triclinic C$_{15}$H$_{17}$FN$_2$O$_2$ (P$\bar{1}$, No. 2) / r²SCAN+rVV10 / E(VB) − E(VB−1) 0.00 eV
VFe2Rh (P4/mmm) / DFT-HSE06 / calculated bandgap 0.00 eV
Ba3Ag4Au2 (C2/m) / DFT-r2SCAN / ε$_2$ at 0.5 eV excluding the intraband (Drude) term 30 / ε$_2$ at 0.75 eV excluding the intraband (Drude) term 24 / ε$_2$ at 1 eV excluding the intraband (Drude) term 13 / ε$_2$ at 1.25 eV excluding the intraband (Drude) term 15 / ε$_2$ at 1.5 eV excluding the intraband (Drude) term 19 / ε$_2$ at 2 eV excluding the intraband (Drude) term 13
tetragonal V$_5$Mn$_4$Rh (P4/mmm, No. 123) / DFT-r2SCAN / V/N 13.4 Å3/atom
monoclinic CuCrHfS$_4$ (P2/m, No. 10) / DFT-r2SCAN / cohesive energy per atom with spin-orbit coupling (SOC) 4.75 eV atom⁻¹
orthorhombic KBeP (Pnma, No. 62) / DFT-r2SCAN / elastic tensor component C$_{11}$ 34.6 GPa / elastic tensor component C$_{12}$ 0.3 GPa / elastic tensor component C$_{13}$ 27.8 GPa / elastic tensor component C$_{22}$ 150 GPa / elastic tensor component C$_{23}$ 7.3 GPa / elastic tensor component C$_{33}$ 40.4 GPa
tetragonal MnPd$_5$Ge (P4/mmm, No. 123) / DFT-r2SCAN (remark: metallic, and in good metals electrons carry most of the heat) / ratio of bulk modulus to shear modulus 2.73 / longitudinal sound velocity v$_L$ 4.82 km/s / transverse sound velocity 2.39 km/s / average sound velocity 2.69 km/s / Debye temperature (Θ$_D$) 321 K / minimum lattice thermal conductivity κ$_{min}$ 0.86 W m⁻¹ K⁻¹
Tl2SnF6 (P-3m1) / DFT-r2SCAN / m$_e$* (∥ ab) 0.58 m_e / m$_e$*[001] 0.69 m_e
tetragonal BaCa$_2$BiAs (P4mm, No. 99) / r²SCAN+rVV10 / electron effective mass m$_n$* (density of states) 0.25 m_e / conduction-band effective DOS at 300 K 3.2e+18 per cm³ / splitting between the lowest and second-lowest conduction bands 0.06 eV / m$_h$ 1.4 m_e / m$_h$* (DOS) 2.3 m_e / valence-band effective DOS at 300 K 8.8e+19 per cm³
rhombohedral Li$_4$ScPu$_3$Se$_8$ (R$\bar{3}$m, No. 166) / DFT-r2SCAN / μ$_{0M}$ 0.47 T
tetragonal WFe$_{14}$Al (P4/mmm, No. 123) / DFT-r2SCAN / mean atoms-in-molecules (AIM) basin volume for W 15.3 Å3 / mean atoms-in-molecules (AIM) basin volume for Fe 12.1 Å3 / mean atoms-in-molecules (AIM) basin volume for Al 7.8 Å3
Ni2PtAu (P4/nmm) / DFT-r2SCAN / nearest-neighbour spacing d(Ni–Ni) 2.42 Å / d$_{NN}$(Ni–Pt) 2.60 Å / d$_{NN}$(Ni–Au) 2.69 Å
RbCaPu2Cl8 (P2/m) / r²SCAN+rVV10 / total magnetic moment per atom 0.92 Bohr magnetons per atom
Ca3NiPd6Pt2 (R-3m) / DFT-r2SCAN / Fermi-level DOS including spin-orbit effects 0.64 per eV per atom
hexagonal ErAuIn (P$\bar{6}$2m, No. 189) / DFT-r2SCAN / reflectivity at 450 nm 47 % / reflectivity at 550 nm 60 % / reflectivity at 633 nm 57 % / reflectivity at 650 nm 58 %
monoclinic NaGeCl$_3$ (P2$_1$/c, No. 14) / r²SCAN+rVV10 / average Bader charge of Na 0.89 e / average Bader charge of Ge 1.16 e / average Bader charge of Cl -0.68 e